NbSi₂ [P3₁12], substitutional nickel on the silicon site, 1/18 substitution | PBEsol (remark: doubtful: the average over energy may be far from the value at the Fermi level itself, and can even change the other way) | DOS within ~0.4 eV of EF 0.373 states/eV per atom
Al₄CuRu [P4/mmm], substitutional zinc on the aluminum site, dopant: Zn, 6.25% | r2SCAN | DOS within ~0.4 eV of EF 0.340 states/eV per atom
3C-Ag, platinum on a lattice site, 1/27 substitution | PBE (remark: doubtful) | DOS within ~0.4 eV of EF 0.227 states/eV per atom
Nb₂SrBaO₆ [Cmmm] | revTPSS | DOS within ~0.4 eV of EF 0.239 states/eV per atom
AlV₃ [Pm3̄n], substitutional lead on the aluminum site, 1/8 substitution | TPSS (remark: doubtful) | DOS within ~0.4 eV of EF 1.393 states/eV per atom | spin polarization P close to the Fermi level -0.36 % | total spin magnetic moment of the cell 0.385 Bohr magnetons
PdIn [Pm-3m] | WC | DOS within ~0.4 eV of EF 0.343 states/eV per atom
Sn₂CuAu [P3m1], substitutional silver on the copper site (site 3 of 3), 1/9 substitution | WC | DOS within ~0.4 eV of EF 0.325 states/eV per atom
YAuSn [P63mc], neutral Sn vacancy, 36-atom cell | r2SCAN | DOS within ~0.4 eV of EF 0.281 states/eV per atom
Si₄C₃Sn [P3m1] | PBEsol | DOS within ~0.4 eV of EF 0.136 states/eV per atom
TaTiSi₂ [P6̄m2], neutral silicon vacancy, 36-atom supercell | PBEsol | DOS within ~0.4 eV of EF 0.583 states/eV per atom
Ti₃HfN₂ [Pmn2₁] | SCAN | DOS within ~0.4 eV of EF 0.475 states/eV per atom
Fe₃MnN [R3̄m] | rSCAN | DOS within ~0.4 eV of EF 0.615 states/eV per atom | spin polarization P close to the Fermi level -62.21 % | largest atomic spin magnetic moment 3.694 Bohr magnetons
Mo₃C₂P [R32], neutral molybdenum vacancy, 24-atom supercell | r2SCAN | DOS within ~0.4 eV of EF 0.368 states/eV per atom
fcc Hf, neutral hafnium self-interstitial, 27-atom supercell | PBEsol | DOS within ~0.4 eV of EF 1.210 states/eV per atom
CrB [Cmcm], neutral Cr-on-B antisite, 24-atom cell | PBEsol | DOS within ~0.4 eV of EF 0.670 states/eV per atom
Zr2AlC MAX phase [P63/mmc], neutral C vacancy, 32-atom cell | PBEsol | DOS within ~0.4 eV of EF 0.485 states/eV per atom
Nb₃Te₄ [P6₃/m] | r2SCAN | DOS within ~0.4 eV of EF 0.395 states/eV per atom
BiCuOTe [P4/nmm], neutral tellurium vacancy, 32-atom supercell | PBE | DOS within ~0.4 eV of EF 0.149 states/eV per atom
Zr₂HfCN₂ [P3m1] | r2SCAN | DOS within ~0.4 eV of EF 0.284 states/eV per atom
theta-CuAl₂ [I4/mcm], neutral aluminum vacancy, 24-atom supercell | PBE | DOS within ~0.4 eV of EF 0.385 states/eV per atom
Si₃C₂Sn [Cmc2₁] | PBEsol | DOS within ~0.4 eV of EF 0.222 states/eV per atom
IrTiO₄ [Cmmm], neutral hydrogen in an interstitial position, 24-atom supercell | r²SCAN+rVV10 | DOS within ~0.4 eV of EF 0.300 states/eV per atom
Ni₃PdSi₄ [Pm], neutral silicon vacancy (site 2 of 4), 32-atom supercell | PBEsol | DOS within ~0.4 eV of EF 0.286 states/eV per atom
ZnCuBaAs₂ [I4̄m2], substitutional hafnium on the barium site, 1/5 substitution | optB88-vdW | DOS within ~0.4 eV of EF 0.300 states/eV per atom
NiCuSrAs₂ [F222] | PBE+D2 | DOS within ~0.4 eV of EF 0.469 states/eV per atom
GaMoAs [Fmm2], neutral molybdenum vacancy, +0.8% biaxial strain in the (110) plane, 27-atom supercell | rev-vdW-DF2 | DOS within ~0.4 eV of EF 0.298 states/eV per atom
NbTaSi₄ [P2] | r2SCAN | DOS within ~0.4 eV of EF 0.280 states/eV per atom
9R Li [R-3m], Au substituting for Li (site 1 of 2), 1 in 48 | PBEsol | DOS within ~0.4 eV of EF 0.461 states/eV per atom
C14 Mg₂Ca | PW91 | DOS within ~0.4 eV of EF 0.655 states/eV per atom
SnGe3 [P63mc], neutral Ge vacancy (next to 3 Ge and 1 Sn), 32-atom cell | rSCAN | DOS within ~0.4 eV of EF 0.218 states/eV per atom
NbSe₂ [P6₃/mmc], neutral selenium vacancy (site 2 of 2), 36-atom supercell | PBE+D3(BJ) | DOS within ~0.4 eV of EF 0.563 states/eV per atom
Sn₃AlZr₅ [P6₃/mcm] | rVV10 | DOS within ~0.4 eV of EF 0.634 states/eV per atom